Simulation summary

Calculations on the gas-phase reaction NiHCl → Ni + HCl with PBE0-D3(BJ) (remark: not checked against measurements; the saddle lies below the separated products) yield a Δ‡H at 298 K (one step) of 156.7 kJ/mol and a one-step activation entropy at 298 K and 1 bar of 0 J/(mol K).
Calculations on the reaction O-H* + Ru(EtCp)2 → O-Ru(EtCp)* + EtCpH (Ru(EtCp)2 = bis(ethylcyclopentadienyl)ruthenium) at a full inhibitor layer of (dimethylamino)trimethylsilane (bound by SiMe3(NMe2) + H* → SiC3H9* + C2H7N; 2.5 per nm²) on a-HfO2 with a surface OH coverage of 6.7 per nm² (1.19 nm² cell, gas at 10 Pa) with transition-state theory on r²SCAN+rVV10 (remark: not checked against measurements; an unconfirmed saddle; one patch of a glass that a learned potential made; with estimated vibrations) yield a log10 of net reaction events per site per second at 150 °C, disregarding competing reactions of -28.7, a log10 of net reaction events per site per second at 250 °C, disregarding competing reactions of -23.6 and a log10 of net reaction events per site per second at 350 °C, disregarding competing reactions of -20.1.
Calculations on carbon incorporated on the oxygen sublattice (C_O) in B-tantalum(V) oxide (on the 8f site with 2 Ta neighbours at a mean 1.92 Å) with r²SCAN (remark: this charge state isn't settled) yield a dNN(C–O) at q = +6 of 1.27 Å, a C off-site displacement, q = +6 of 1.59 Å, a dNN(C–O) at q = +4 of 1.27 Å, a C off-site displacement, q = +4 of 1.65 Å, a dNN(C–O) at q = +1 of 1.32 Å and a C off-site displacement, q = +1 of 0.86 Å.
With r²SCAN, we obtain for a vacancy of Al next to a vacancy of O in rhombohedral LaAlO3 in R-3c (in its lowest form at each charge) (remark: not checked against measurements) a (-1/-2) CTL above the VBM of 3.44 eV.
Calculations on an In atom (neighbours O at 2.15, 2.16, 2.18, 2.20, 2.22 and 2.27 Å; nearest metal In at 3.04 Å; 5.94 Å from the defect) at an O vacancy holding one H (charge 0; as H on metal; the missing O was bonded to 3 In and 1 Zn; nearest metals Zn at 2.1 Å, In at 2.1 Å, In at 2.2 Å, In at 2.4 Å and In at 3.4 Å) in non-crystalline In-Zn oxide of metal composition In:Zn = 5:1 with HSE06 on r²SCAN geometries (remark: not checked against measurements; a learned potential made the glass; it may ionize in a larger cell; this method's Ga and In couplings were 30 to 70% too small in two measured radicals; the isotropic part lacks core polarization; this form is never the stable one in HSE06) yield an A_iso(¹¹⁵In) of 46.1 MHz, a ¹¹⁵In hyperfine interaction along the principal axis of weakest coupling of 45.2 MHz, a principal ¹¹⁵In hyperfine coupling constant of intermediate magnitude of 45.6 MHz and a largest-magnitude principal value of the ¹¹⁵In hyperfine tensor of 47.4 MHz.
Calculations on a C atom (in CO; bonded to O, and to Ni of the surface) of reacted Ni(CO)4 (split into C3NiO3 (on Ni and Si) and CO (on Ni)) on bare Pnma-NiSi(010) (shortest cell edge along b) (coverage 0.89 per nm²) with r²SCAN on r²SCAN+rVV10 geometries (remark: the thin slab distorts; the surface is metastable, as it has a lower form; other products may be lower) yield an atoms-in-molecules (AIM) charge on C in the ground state of 0.97 e, a Bader charge of C with the core hole (hole charge included) of 0.32 e and a gain in QTAIM electron population of the adsorbate due to the core hole (exaggerates the charge transfer) of 1.08.
With ωB97M-V/SMD//B3LYP-D4 with 12 explicit outer waters, we obtain for the aqueous equilibrium [Sn(H2O)6]⁴⁺ + F⁻ ⇌ [SnF(H2O)5]³⁺ + H2O (remark: this method missed its lab check; the method's mean absolute error on like measurements is 1.8 log units) a log10 of the stability constant at 25 °C of 10.9 and a standard reaction free energy ΔG° at 25 °C of -62.2 kJ/mol.
With r²SCAN+rVV10, we obtain for one Ru atom on free-standing pristine monolayer 1H-MoS2, at 6% biaxial tension (where it lands) a Bader partial charge of ruthenium of 0.47 e, a Hirshfeld atomic spin moment, Ru of 1.51 μB, a total spin magnetic moment of 2 μB, a shortest Ru-S distance of 2.30 Å and a shortest Ru-Mo distance of 2.62 Å.
Calculations on the aqueous Ga(OH)2(H2O)-NHGa(OH)2(H2O) + HF2⁻ reaction (Ga–N cleavage, GaN cluster model) (3 further explicit waters, etchant at 1 mol/L, a path on which the metal first binds the new group) with LC-ωPBE-D3(BJ)/SMD//B3LYP-D4 (remark: this method missed its lab check; the change with temperature is unreliable; the metal has fewer neighbors than in many solids, so may react far more easily than its film; the metal may hold too few waters; ωB97M-V's barriers on metals are below measured ones; forms with a further bridge, which can be much lower, were left out) yield a log10 of the pseudo-first-order Eyring rate constant per bond in s⁻¹ at 80 °C and 1 mol/L etchant of 3.5.
Calculations on an O atom (neighbours Ga at 1.86 Å (which has 4 O), Ga at 1.88 Å (4 O), Ga at 1.92 Å (3 O); 3.09 Å from the defect) at an O vacancy (charge +1; the missing O was bonded to 2 Ga and 1 Zn; nearest metals Ga at 1.8 Å, Zn at 2.2 Å, Ga at 2.9 Å, Zn at 2.9 Å and Ga at 3.2 Å) in non-crystalline Ga-Zn oxide of metal composition Ga:Zn = 1:1 with HSE06 on r²SCAN geometries (remark: a learned potential made the glass; this form is never the stable one in HSE06) yield a s contribution to the local spin moment in the PAW sphere of 0.006 electrons and a p contribution to the atom's net spin in its projector augmented-wave (PAW) sphere of 0.034 electrons.
With r²SCAN, we obtain for a stack of amorphous Al2O3 between TaN(001) electrodes with 4.8 extra O atoms/nm² (interface 1) (remark: one small model of the interface; the same calculation in HSE06 failed its lab check) an electron Schottky barrier height at the metal/oxide interface of 1.21 eV.
Calculations on aqueous [Cd(C2H7NO)(H2O)4]²⁺ (octahedral, singlet, ligand bound by 1 alcohol OH and 1 amine N, protonated at coordinated alcohol O; ligand, in any protonation state: ethanolamine) with B3LYP-D4/C-PCM with no outer waters yield a highest harmonic frequency of 3830 cm⁻¹.
With PBEsol + Boltzmann transport, we obtain for B2 RhZn (remark: the same calculation in r2SCAN missed its lab check) a ρph(295 K) of 5.03 micro-ohm cm, a ρph(373 K) of 6.44 micro-ohm cm and a ρph(673 K) of 11.6 micro-ohm cm.
Calculations on an O atom (neighbours Ga at 1.80 Å (which has 4 O), Zn at 1.93 Å (4 O), Zn at 1.93 Å (4 O); 2.57 Å from the defect) at an O vacancy holding one H (charge +1; as H on metal; the missing O was bonded to 1 Ga and 2 Zn; nearest metals Ga at 1.6 Å, Zn at 2.0 Å, Zn at 2.1 Å, Zn at 3.4 Å and Ga at 3.6 Å) in amorphous InGaZnO4 of low density (5.24 g/cm³) with r²SCAN ΔSCF (remark: not checked against measurements; a learned potential made the glass; without the cell's charged background, about 0.2 eV higher per unit of positive charge) yield an O 1s core-level binding energy shift relative to the O average in the defect-free film of 0.30 eV.
Calculations on the iron interstitial (Fe_i) in beta-trisilicon tetranitride (charge +1, spin 3/2, about S6 symmetry, nucleus: Si with 4 N at 1.72 to 1.75 Å, 2.8 Å from the atom with the most spin, mean of 6 alike) with PBEsol on HSE06 geometries (remark: the isotropic part lacks core polarization) yield a ²⁹Si isotropic hf coupling (Axx + Ayy + Azz)/3 of 0.11 MHz and an axial component b of the ²⁹Si hyperfine tensor (A∥ = a + 2b) of -0.51 MHz.
With a collision-limit estimate on PBE0-D3(BJ) with Lindemann falloff, we obtain for the gas-phase reaction AlCp → Al + Cp (remark: not checked against measurements) a log k upper limit (base 10, k in s⁻¹) at 300 °C and 100 Pa N2 of -17.5.